Calculated properties

hexagonal GeSi₂C₂Sn [P6₃mc], neutral Sn antisite on the Ge site, supercell size: 36 atoms by r²SCAN -> density of states within about 0.4 eV of the Fermi level 0.142 states/eV per atom
hexagonal ZrV₂ [P6₃/mmc] by BEEF-vdW -> density of states within about 0.4 eV of the Fermi level 1.673 states/eV per atom
tetragonal Ti₃Cu₂Al [P4/mmm], neutral H interstitial defect, supercell size: 24 atoms by AM05 -> density of states within about 0.4 eV of the Fermi level 1.013 states/eV per atom
rhombohedral OsRu₈As₆ [R3̄] by r²SCAN -> density of states within about 0.4 eV of the Fermi level 0.651 states/eV per atom, energy of mixing from Ru3As2 and Os3As2 in the P-3m1 structure 0.662 meV/atom
tetragonal Rb₂VCl₄Br₂ [I4/mmm] by r²SCAN (remark: doubtful: the run may have ended in a false, metastable or unconverged electronic or spin state) -> density of states within about 0.4 eV of the Fermi level 0.327 states/eV per atom, spin polarisation near the Fermi level 98.35 %, largest spin moment on one atom 1.077 μB
hexagonal Ti₄SiC₂S [P6̄m2] by r2SCAN-L -> density of states within about 0.4 eV of the Fermi level 0.385 states/eV per atom
monoclinic W₅Mo₇ [P2/m], substitutional Pb impurity at the Mo site (site 4 of 4), substitution level 1/14 by optB88-vdW -> density of states within about 0.4 eV of the Fermi level 0.597 states/eV per atom
tetragonal MnPt₄Pd₃ [I4/mmm], neutral Mn-site vacancy, supercell size: 32 atoms by r²SCAN -> density of states within about 0.4 eV of the Fermi level 1.105 states/eV per atom, spin polarisation near the Fermi level 3.09 %, net spin moment of the cell 18.4 μB, largest spin moment on one atom 4.178 μB
orthorhombic Sc₈AsPS₄ [Amm2] by BEEF-vdW -> density of states within about 0.4 eV of the Fermi level 0.617 states/eV per atom
orthorhombic Ti₄Nb₃Pd [Pmmm], neutral Nb-site vacancy (site 2 of 2), supercell size: 32 atoms by r2SCAN+D3(BJ) -> density of states within about 0.4 eV of the Fermi level 1.265 states/eV per atom
trigonal Ca₂Pt₆Si₃ [P31m], substitutional In impurity at the Si site, substitution level 1/9 by BEEF-vdW -> density of states within about 0.4 eV of the Fermi level 0.407 states/eV per atom
HfRu2FeC [P4/mmm] by optPBE-vdW -> density of states within about 0.4 eV of the Fermi level 0.509 states/eV per atom
trigonal HfWC [P31m] by LDA (VWN) -> density of states within about 0.4 eV of the Fermi level 0.490 states/eV per atom
Mg3Pd4Sb [R-3m], Bi substituting for Sb, 1 in 4 by r²SCAN -> density of states within about 0.4 eV of the Fermi level 0.292 states/eV per atom
Pt2Si [I4/mmm] by HSEsol -> density of states within about 0.4 eV of the Fermi level 0.208 states/eV per atom
cubic SrAuBi [F4̄3m] by r2SCAN+rVV10 -> density of states within about 0.4 eV of the Fermi level 0.121 states/eV per atom